At the G0W0@ωB97X-D3(BJ)//ωB97X-D3(BJ) level, gaseous Ir(acac)(CO) (name: (acetylacetonato)(carbonyl)iridium) (remark: not checked against measurements) shows an IE of occupied level 25, numbered from the top with degenerate levels merged of 25.1 eV, an IE of occupied level 26, numbered from the top with degenerate levels merged of 32.1 eV and an IE of occupied level 27, numbered from the top with degenerate levels merged of 33.7 eV.
At the HSE06 on r2SCAN geometries level, a Zn atom (bonded to 4 O; 3.60 Å from the defect) at interstitial H (charge +1; as a hydroxyl; nearest metals Ga at 2.2 Å, Ga at 2.4 Å, Zn at 2.5 Å, Zn at 2.7 Å and Zn at 2.9 Å) in amorphous GaZnO_x (Ga/Zn = 1/2) (remark: such values missed their lab check; a learned potential made the glass) shows a QCC C_Q for Zn-67 of 27.3 MHz.
At the ωB97M-V/C-PCM//B3LYP-D4 level, the oxidation of the Si-Si bond in the silicon cluster model Si(SiH3)F2-SiH3 by H2O2 in aqueous solution (microsolvated by 2 additional H2O, c(etchant) = 1 mol/L, oxidation in multiple steps) (remark: this method missed its lab check; in ωB97M-V/SMD it lies below a neighboring minimum, so is no barrier from that side) shows a Gibbs free energy of the first transition state (Si-O bond formation and H transfer) relative to the separated reactants at 25 °C of 46.9 kJ mol⁻¹.
According to r2SCAN on HSE06 geometries, Ta on Hf's site next to Y on Hf's site in monoclinic HfO2 [P21/c] (charge -1, spin 1/2, about C1 symmetry, nucleus: Hf with 7 O at 2.01 to 2.28 Å, 3.4 Å from the atom with the most spin) (remark: hardly checked against measurements for such a metal; the isotropic part lacks core polarization) has an isotropic component of the ¹⁷⁷Hf hyperfine tensor of 2.51 MHz and a ¹⁷⁷Hf anisotropic hyperfine parameter b (A∥ = a + 2b) of 0.57 MHz.
At the r2SCAN+rVV10 level, ZrO2 (polar orthorhombic, No. 29) doped with La on 3.12% of cation sites and H on 1.56% of anion sites (no applied stress, one quasirandom Zr31LaO63H supercell, single-domain homogeneous reversal, Pbcm-mediated, O crossing from one side of the cation planes to the other) (remark: this method missed its lab check; real films switch at far lower fields) shows an intrinsic E_c from the steepest slope of the path (forward) of 13.5 MV/cm and an intrinsic coercive field from the maximum slope of the switching path, backward of 13.6 MV/cm.
According to PBEsol on rescaled r2SCAN geometries, C migration by the interstitial mechanism in TiB2 [P6/mmm] (remark: not checked against measurements; one hop wasn't confirmed by a DFT saddle, so a barrier may be higher; reaching this path from the most stable site may cost more) has an E_m in the (001) plane (w/o ZPE) of 0.11 eV and a ZPE-corrected (001) in-plane migration barrier (ZPE from r2SCAN) of 0.10 eV.
At the r2SCAN molecular dynamics level, the recoil ejection of N from the surface of initially clean Mo(110) surface with N at a coverage of 3.6 × 10¹⁴ cm⁻² (outermost N atom with 3 N-Mo bonds to the surface, 7.295 eV recoil along the outward surface normal, 0.84 nm² cell, 0 K, single trajectory) shows a N kinetic energy perpendicular to the surface at 5.59 fs of 5.52 eV, a N kinetic energy perpendicular to the surface at 12.78 fs of 2.52 eV, a N kinetic energy perpendicular to the surface at 24.02 fs of 1.01 eV, a N kinetic energy perpendicular to the surface at 40.22 fs of 0.49 eV and a N kinetic energy perpendicular to the surface at 59.87 fs of 0.33 eV.
According to HSE06, Ga on Hf's site next to W on Hf's site in HfZrO4 [Pc] (polar orthorhombic phase, Hf and Zr in alternate (001) planes, charge -1, spin 1, about C1 symmetry, nucleus: Hf with 7 O at 2.04 to 2.26 Å, 3.53 Å from the atom with the most spin) (remark: hardly checked against measurements for such a metal; the isotropic part lacks core polarization) has an isotropic component of the ¹⁷⁷Hf hyperfine tensor of 4.39 MHz and a ¹⁷⁷Hf anisotropic hyperfine parameter b (A∥ = a + 2b) of 0.26 MHz.
At the r²SCAN level, 1.4×10²¹ cm⁻³ S-doped GaAlAs2 (P-4m2 host, As-site dopant fraction 6.25%) (chemically ordered alloy, periodic neutral impurities, r2SCAN lattice of the undoped host, spin-orbit coupling neglected) (remark: not checked against measurements) shows a conduction band energy at the Γ point with respect to the CBM in the pristine host of 0.074 eV, a change from undoped to doped in the band-edge-referenced energy of the conduction valley at k = 0 of -0.117 eV, an energy of the conduction-band valley on the Γ→M line at 0.94 of its length relative to the CB minimum, undoped host of 0.303 eV and a doping-induced change in the energy of the electron valley at 0.94 along the Γ→M line above the conduction band edge of 0.055 eV.
At the G0W0@ωB97X-D3(BJ)//ωB97X-D3(BJ) level, gaseous Bi(vinyl)3 (name: trivinylbismuth) shows an IE of occupied level 1, numbered from the top with degenerate levels merged of 8.8 eV.
According to r2SCAN-D4/SMD//B3LYP-D4, the aqueous cleavage of the Ti-O bond of Ti(OSiH3)2(OH)-OSiH3 (a cluster model of a silicate of Ti) by H2O2 (keeping its O-O bond) (3 further explicit waters, etchant at 1 mol/L, a path on which the metal first binds the new group) (remark: this method missed its lab check; the change with temperature is unreliable; the metal has fewer neighbors than in many solids, so may react far more easily than its film; the metal may hold too few waters; ωB97M-V's barriers on metals are below measured ones; forms with a further bridge, which can be much lower, were left out) has a base-10 logarithm of the per-bond Eyring rate in s⁻¹ at 80 °C and an etchant concentration of 1 mol L⁻¹ of 7.7.
At the HSE06 level, a Co dopant on a Ti site (Co_Ti) in rutile TiO2 [P4_2/mnm] (spin-polarized, total moment 4 μB at charge state -1 and 3 μB at charge state -2) (remark: the spin is unsure; depends on the cell's size) shows a transition level ε(−1/−2) measured from the VBM of 1.32 eV and a transition level ε(−1/−2) measured down from the CBM of 2.10 eV.
According to r²SCAN, Cl interstitial in amorphous In-Zn-O (In:Zn = 1:1) (site where the -1 charge state is a chloride anion, Cl coordinated to three Zn atoms at 2.36, 2.51 and 2.69 Å, E_F at the conduction band edge, with respect to 1/2 Cl2) (remark: a learned potential made the glass; not checked against measurements; one site in one model) has a defect formation energy, q = -1 of -0.72 eV.
According to TASK, a vacant Si site near the interface between a SiO2 overlayer and Si0.75Ge0.25(001) constrained to the in-plane lattice of Si (Si0.75Ge0.25 side of interface 1, d = 3.5 Å) (remark: one site in one model; one charge is only metastable; the defect moves or rebonds away from this site; a nearby site is lower; a lower state of another sort isn't counted; the same calculation in HSE06 missed its lab check) has an energy of the +2/+1 transition level relative to the valence-band edge of Si0.75Ge0.25 of -0.08 eV.
At the r²SCAN level, wurtzite AlN with Y on 33.3% of the cation sites ((0001) film at +3% biaxial strain, one quasi-random Al32Y16N48 cell, uniform polarization reversal through the layered hexagonal structure) (remark: the same calculation in r2SCAN+rVV10 missed its lab check; real films switch at far lower fields) shows an intrinsic E_c from the steepest slope of the path (forward) of 20.2 MV/cm and an intrinsic coercive field from the maximum slope of the switching path, backward of 20.8 MV/cm.
According to PBEsol, the band of the antisymmetric N-H stretch of weakly hydrogen-bonded NH2 bonded to Si (2 modes per cell) at the reacting site after the step N-H* + HfCl4 → N-HfCl3* + HCl on α-cristobalite SiO2(101) with 4.9 NH2 per nm² (1.6 nm² cell) (remark: not checked against measurements; one of several forms of this termination; the product may have lower forms) has an I_IR per cell (E ⊥ surface) of 14 km/mol.
According to r2SCAN on HSE06 geometries, an Os dopant on an Al site (Os_Al) in AlN (charge +3, spin 1, about C3v symmetry, nucleus: N with 4 Al at 1.86 to 1.91 Å, 3.7 Å from the atom with the most spin, mean of 6 alike) (remark: in a test radical the isotropic part was over 25% off the all-electron value) has a ¹⁴N Fermi contact hyperfine constant of 0.77 MHz and a ¹⁴N anisotropic hyperfine constant b (A∥ = a + 2b) of 0.26 MHz.
At the r2SCAN on r2SCAN+rVV10 geometries level, intact adsorbed SiH2(NHtBu)2 on bare Si(100), with buckled dimers (p(2×2)) (coverage 0.42 per nm²) (remark: at best metastable, as a reacted form is lower) shows a vacuum-level shift upon adsorption (vs. the adsorbate-free surface) of -0.80 eV.
According to CCSD(T)//ωB97X-D3(BJ), the gas-phase dissociation SbMe2(NEtMe) → SbMe(NEtMe) + CH3 (remark: not checked against measurements) has a bond dissociation energy D_0 of 2.44 eV.
At the LAK ΔSCF on r2SCAN geometries level, an O atom (neighbours Ga at 1.89 Å (which has 4 O), Ga at 1.93 Å (4 O), Ga at 1.95 Å (4 O); 2.32 Å from the defect) at an O vacancy with one H 2.5 Å away (charge +1; as H on metal; the missing O was bonded to 3 Ga; the metals nearest to the vacant site are Ga at 1.8 Å, Ga at 2.2 Å, Ga at 2.3 Å, Zn at 2.8 Å and Ga at 3.1 Å) in non-crystalline In–Ga–Zn oxide with [In]:[Ga]:[Zn] = 1:4:1 (remark: not checked against measurements; a learned potential made the glass; without the cell's charged background, about 0.2 eV higher per unit of positive charge) shows a core-electron binding energy shift ΔCEBE of O 1s from the O mean in the defect-free film of 0.66 eV.
At the HSE06-D3(BJ)//r2SCAN+rVV10 level, the reaction La(OH)2* + F* → La vacancy + LaF(OH)2(g) at a top La atom (originally bonded to 9 F) on LaF3(0001) (1.33 nm² cell) (remark: not checked against measurements) shows an energy to desorb the etch product of 6.11 eV.
At the HSE06 on r2SCAN geometries level, an In atom (neighbours O at 2.06, 2.08, 2.09, 2.17 and 2.28 Å; nearest metal Zn at 3.12 Å; 6.07 Å from the defect) at an O vacancy holding one H (charge 0; as H on metal; the missing O was bonded to 2 In and 1 Ga; nearest metals Ga at 1.9 Å, In at 2.3 Å, In at 2.4 Å, In at 2.9 Å and Ga at 3.2 Å) in low-density amorphous InGaZnO4 (5.24 g/cm³) (remark: a learned potential made the glass; this form is never the stable one in HSE06) shows a s-projected atomic spin population (PAW sphere) of 0.004 electrons, a p contribution to the atom's net spin in its projector augmented-wave (PAW) sphere of 0.001 electrons and a l = 2 spin population in the atom's PAW augmentation sphere of 0.000 electrons.
At the rev-vdW-DF2//r2SCAN+rVV10 level, the reaction N-H* + Si2H6 → N-SiH2(SiH3)* + H2 (first ligand exchange) on β-Si3N4(0001) surface with 6.0 NH2/nm² and 6.0 NH/nm² (1.50 nm² supercell) (remark: not checked against measurements) shows an adsorption energy E_ads of the reactant (negative = exothermic) of -0.29 eV, a reaction energy from separated reactants to separated products of -0.65 eV, a reaction energy ΔE_r before product desorption, referenced to the separated reactants of -0.71 eV and an energy required to desorb the gaseous product of 0.06 eV.
At the rev-vdW-DF2//r2SCAN+rVV10 level, the reaction Zn* + 2 F* + PMe3(g) → ZnF2(PMe3)(g) at the added Zn atom (originally bonded to 5 F) on (110) ZnF2 with one additional ZnF2 unit (1.65 nm² surface cell) (remark: not checked against measurements) shows a ΔE_rxn per atom removed (overall reaction) of 0.85 eV.
At the PBE0-D3(BJ)/SMD//B3LYP-D4 level, the aqueous oxidation of the Ge-Ge bond of Ge(OGeH3)3-GeH3 (a cluster model of germanium under its native oxide) by H2O2 (microsolvated by 3 additional H2O, c(etchant) = 1 mol/L, oxidation in multiple steps) (remark: this method missed its lab check; the change with temperature is unreliable; ωB97M-V's barriers for Ge and SiGe are far above those from measured etch rates) shows a base-10 logarithm of the per-bond Eyring rate in s⁻¹ at 80 °C and an etchant concentration of 1 mol L⁻¹ of -5.1.
At the transition-state theory on r2SCAN+rVV10 level, the reaction Si-N + HCl → Si-Cl + H-N of one molecule with one Si-N bond in amorphous-phase Hf2Si2O5N2 (attack at Si bearing 2 O and 2 N, one 1.72 Å bond chosen as representative, leaving N attached to 3 Si with its other bonds 109° and 128° from it) (remark: not checked against measurements; a learned potential made the glass; other bonds change too; the search is unsure in glasses with a metal; the attacked bond doesn't fully break; no tunnelling or back reaction) shows a log10 of the rate in s⁻¹, normalized per bond, at the equilibrium gas loading for 1 bar and 400 °C of -10.5 and a log10 of the rate in s⁻¹, normalized per bond, at the equilibrium gas loading for 1 bar and 900 °C of -3.8.
At the DD-r2SCAN level, Cl on O's site next to Ta on Zr's site in monoclinic ZrO2 [P21/c] (in its lowest form at each charge) (remark: not checked against measurements) shows a transition level ε(+1/0) measured from the VBM of 4.93 eV, a dε(+1/0)/dP, referenced to the VBM of 18 meV/GPa and a pressure coefficient of E_C − ε(+1/0) of -16 meV/GPa.
At the RPBE//rev-vdW-DF2 level, HCO adsorbate on Ir(211) predosed with 1.6 hfac per square nanometre (1.82 nm² cell, hfac: hexafluoroacetylacetonate) (remark: the same calculation in rev-vdW-DF2 missed its lab check on clean surfaces; the clean surface's cell may differ in width) shows an adsorption energy relative to that on the clean surface (positive = destabilized) of 0.04 eV.
According to r²SCAN, the vacancy-P pair (v_Hf–P_Si) in zircon-type HfSiO4 (charge -3, atom: O with 1 P at 1.50 Å and 1 Hf at 2.09 Å, 1.5 Å from the defect) has a net Bader charge on O in the ground state of -1.47 e and a Δq_Bader(O) relative to the pristine bulk of 0.01 e.
At the PBEsol on HSE06 geometries level, a vanadium dopant on an In site in cubic In2O3 (Q = 0, S = 1, In site, CN 6, avg. d(In–O) = 2.19 Å, ~C2) shows a net spin magnetization summed over all In sites of 0.16 electrons, a net spin magnetization summed over all O sites of 0.24 electrons and a net spin magnetization summed over all V sites of 1.60 electrons.
According to r²SCAN, the Σ5 (210)[001] symmetric tilt GB in CsCl-type RuAl with Ni on Ru sites (solute coverage of 0.84 nm⁻²) (remark: the solute's site lies off the boundary plane) has a d_min(Ni-Al) of 2.42 angstrom, a d_min(Ni-Ru) of 2.77 angstrom and a segregation-induced normal expansion of the grain boundary, relative to the undecorated boundary of -0.01 angstrom.
According to LAK on r2SCAN geometries, an O atom (bonded to 2 In and 1 Ga; 3.15 Å from the defect) at interstitial H (charge -1; as a hydroxyl; nearest metals In at 2.4 Å, In at 2.7 Å, In at 2.8 Å, Ga at 2.9 Å and In at 3.4 Å) in non-crystalline In–Ga–Zn oxide with [In]:[Ga]:[Zn] = 10:1:1 (remark: such values missed their lab check; a learned potential made the glass; the structure isn't a minimum in HSE06; it may ionize in a larger cell; metals trap two of the electrons, and in HSE06 such forms are almost never as stable as charge +1; includes a lasting rearrangement of the glass) has a ¹⁷O quadrupole coupling C_Q (eQV_zz/h) of 5.09 MHz.